First-principles data

We ran r²SCAN+rVV10 on the reaction [C4H9S]* + HfCl4 → Cl* + [C4H9S]HfCl3 at a full inhibitor layer of butanethiol (bound by BuSH + NH2* → C4H9S* + NH3; 3.8 per nm²), less one molecule per cell, on aminated monoclinic HfO2(001), with 3.8 bridging NH2 and 3.8 bridging OH per nm² (1.06 nm² cell) (remark: not checked against measurements; in the adsorbed product the ligand only bridges to the surface; the slab has a lower form) and found that its E(adsorbed products) − E(separated reactants) is -1.31 eV.

We ran rev-vdW-DF2//r²SCAN+rVV10 on the reaction O-H* + MoO2Cl2 → O-MoO2Cl* + HCl at a full inhibitor layer of octylphosphonic acid (bound by OctPO3H2 + OH* → PC8H18O3* + H2O; 4.1 per nm²), less one molecule per cell, on a-SiO₂ with a surface OH coverage of 4.1 per nm² (lateral cell area: 1.45 nm²) (remark: not checked against measurements; one patch of a glass that a learned potential made; the reference layer relaxed to a lower form; the slab has a lower form) and found that its E(adsorbed products) − E(separated reactants) is -0.16 eV.

We ran HSE06-D3(BJ)//r²SCAN+rVV10 with a CCSD(T) cluster correction on the reaction O-H* + MoCl5 → O-MoCl4* + HCl on Si₀.₅Ge₀.₅(100):OH,H with OH on Si and H on Ge in each dimer, alternating sides along the row (lateral cell area: 1.22 nm²) (remark: not checked against measurements; one random arrangement of the alloy) and found that its E(adsorbed products) − E(separated reactants) is -1.47 eV, its ΔE_r for non-interacting reactants going to non-interacting products is -1.17 eV and its energy required to desorb the gaseous product is 0.30 eV.

We ran r²SCAN+rVV10 on the reaction Ru(tmm)(CO)3 → Ru(tmm)(CO)2* + CO* (Ru(tmm)(CO)3 = tricarbonyl(trimethylenemethane)ruthenium) at a full inhibitor layer of 1-hexene (bound by BuCHCH2 → C6H11* + ½ H2; 4.4 per nm²), less one molecule per cell, on clean (0001) facet of Ru (lateral cell area: 1.57 nm²) (remark: not checked against measurements; other bonds change too; the inhibitors move aside, over an unknown barrier) and found that its E(adsorbed products) − E(separated reactants) is -1.99 eV.

We ran r²SCAN+rVV10 on the reaction [C7H5O2]* + MoCl5 → Cl* + [C7H5O2]MoCl4* at a full inhibitor layer of benzoic acid (bound by PhCOOH → C7H5O2* + ½ H2; 2.0 per nm²) on bare W(110) (1.48 nm² cell) (remark: not checked against measurements) and found that its E(adsorbed products) − E(separated reactants) is -1.83 eV.

When the reaction O-[C6H11]* + HfCl4 → O-HfCl3* + [C6H11]Cl at a full inhibitor layer of 3-hexyne (bound by hexyne + H* → C6H11*; 2.7 per nm²) on amorphous WO3 with 4.1 OH per nm² (a model of tungsten's native oxide) (1.46 nm² cell) is calculated with optB88-vdW//r²SCAN+rVV10 (remark: not checked against measurements; one patch of a glass that a learned potential made), the E(adsorbed products) − E(separated reactants) is -0.06 eV.

When the reaction Ru(CO)3(dmbd·H)* + H2 → RuH(CO)3* + dmbd·H2 on TiN(111), with a full layer of O in the places of the next N, and H on one O in three, carrying the product of O-H* + Ru(dmbd)(CO)3 → O-Ru(CO)3(dmbd·H)* (lateral cell area: 0.93 nm²) is calculated with optB88-vdW//r²SCAN+rVV10 (remark: not checked against measurements; other bonds change too; the reference surface relaxed to a lower form), the E(adsorbed products) − E(separated reactants) is -0.23 eV and the energy required to desorb the gaseous product is 0.63 eV.

When the reaction C4H3S* + H2O → thiophene + OH* at a full inhibitor layer of thiophene (bound by thiophene → C4H3S* + ½ H2; 4.7 per nm²) on clean (111) facet of Cu (lateral cell area: 1.48 nm²) is calculated with rev-vdW-DF2//r²SCAN+rVV10 (remark: r2SCAN+rVV10 missed its lab check on layers' densities and losses; the reference surface relaxed to a lower form; the surface rearranged as it relaxed), the E(adsorbed products) − E(separated reactants) is -0.63 eV, the ΔE_r for non-interacting reactants going to non-interacting products is -0.09 eV and the energy required to desorb the gaseous product is 0.54 eV.

When the reaction Ru(tmm)(CO)3 → Ru(tmm)(CO)2* + CO (Ru(tmm)(CO)3 = tricarbonyl(trimethylenemethane)ruthenium) at a full inhibitor layer of butanethiol (bound by BuSH + OH* → C4H9S* + H2O; 5.7 per nm²), less one molecule per cell, on (0001) surface of wurtzite CoO bearing 5.7 bridging OH groups per square nanometre, representing cobalt native oxide (lateral cell area: 1.40 nm²) is calculated with rev-vdW-DF2//r²SCAN+rVV10 (remark: not checked against measurements; other bonds change too; this method nearly closes the oxide's gap), the E(adsorbed products) − E(separated reactants) is 1.82 eV and the ΔE_r for non-interacting reactants going to non-interacting products is 2.01 eV.

When the reaction Hf(NMe2)4 → Hf(NMe2)3* + NMe2* (Hf(NMe2)4 = tetrakis(dimethylamido)hafnium) at a full inhibitor layer of aniline (bound by aniline → C6H6N* + H*; 3.6 per nm²), less one molecule per cell, on bare CoSi₂(111) slab with a Si-Co-Si top trilayer (lateral cell area: 1.10 nm²) is calculated with optB88-vdW//r²SCAN+rVV10 (remark: not checked against measurements), the E(adsorbed products) − E(separated reactants) is 1.16 eV.

When the reaction MoO2(acac)2 → MoO2(acac)* + acac* (MoO2(acac)2 = bis(acetylacetonato)dioxomolybdenum) on hydroxylated m-ZrO₂(1̄11) with 4.5 × 10¹⁴ bridging OH/cm² (lateral cell area: 1.33 nm²) is calculated with rev-vdW-DF2//r²SCAN+rVV10 (remark: not checked against measurements; other bonds change too), the adsorbed-product state energy with respect to the isolated reactants (with annealing of the surface) is -2.64 eV.

We ran r²SCAN+rVV10 on the reaction SiCl4 → SiCl3* + Cl* (with one of the surface's OH pulled off it and onto the Si in the product's settled form, so that the unit has no bond to the surface) on a-Al₂O₃ with a surface OH coverage of 7.2 per nm² (lateral cell area: 1.11 nm²) (remark: not checked against measurements; a product has no bond to the surface, and might desorb; one patch of a glass that a learned potential made; other bonds change too; the slab has a lower form) and found that its adsorbed-product state energy with respect to the isolated reactants (with annealing of the surface) is -1.20 eV.

When the reaction Si-H* + HfCp(NMe2)3 → Si-Hf(NMe2)3* + CpH (HfCp(NMe2)3 = (cyclopentadienyl)tris(dimethylamido)hafnium) on hydrogen-terminated silicon (110) surface with one H atom on each topmost Si (lateral cell area: 1.25 nm²) is calculated with HSE06-D3(BJ)//r²SCAN+rVV10 (remark: not checked against measurements), the ΔE_r for non-interacting reactants going to non-interacting products is 0.50 eV.

When the reaction Ru(chd)(CO)3 → Ru(chd)(CO)2* + CO* (Ru(chd)(CO)3 = tricarbonyl(1,3-cyclohexadiene)ruthenium) on clean c-TaN(100), distorted (lateral cell area: 1.54 nm²) is calculated with optB88-vdW//r²SCAN+rVV10 (remark: not checked against measurements; a structure isn't fully relaxed; its electronic state is in doubt; the ideal slab's distortion is peculiar to this cell), the adsorbed-product state energy with respect to the isolated reactants (with annealing of the surface) is -2.58 eV.

When the reaction Ge-H* + MoOCl4 → Ge-Cl* + MoHOCl3 on H-terminated Ge(100)-(2×1), one H per surface dimer atom (lateral cell area: 1.28 nm²) is calculated with rev-vdW-DF2//r²SCAN+rVV10 (remark: not checked against measurements), the E(adsorbed products) − E(separated reactants) is -0.42 eV, the ΔE_r for non-interacting reactants going to non-interacting products is -0.09 eV and the energy required to desorb the gaseous product is 0.33 eV.

We ran HSE06-D3(BJ)//r²SCAN+rVV10 on the reaction Ru(tmm)(CO)3 → Ru(tmm)(CO)2* + CO (Ru(tmm)(CO)3 = tricarbonyl(trimethylenemethane)ruthenium) at a full inhibitor layer of phenol (bound by phenol → C6H5O* + H*; 1.7 per nm²) on amorphous Si₃N₄ surface with 4.3 NH₂ nm⁻² and 4.3 NH nm⁻² (lateral cell area: 1.16 nm²) (remark: not checked against measurements; its edge-sharing tetrahedra may be unusually reactive; one patch of a glass that a learned potential made; the slab has a lower form) and found that its E(adsorbed products) − E(separated reactants) is 0.23 eV and its ΔE_r for non-interacting reactants going to non-interacting products is 0.35 eV.

We ran r²SCAN+rVV10 on the reaction O-[C4H12NSi]* + Ru(EtCp)2 → O-Ru(EtCp)* + [C4H12NSi]EtCp (Ru(EtCp)2 = bis(ethylcyclopentadienyl)ruthenium) at a full inhibitor layer of bis(dimethylamino)dimethylsilane (bound by SiMe2(NMe2)2 + H* → SiC4H12N* + C2H7N; 2.0 per nm²) on amorphous MoO₃ surface bearing 4.1 OH groups per square nanometer, a model of the native oxide on Mo metal (lateral cell area: 1.46 nm²) (remark: not checked against measurements; one patch of a glass that a learned potential made) and found that its ΔE_r for non-interacting reactants going to non-interacting products is 2.53 eV.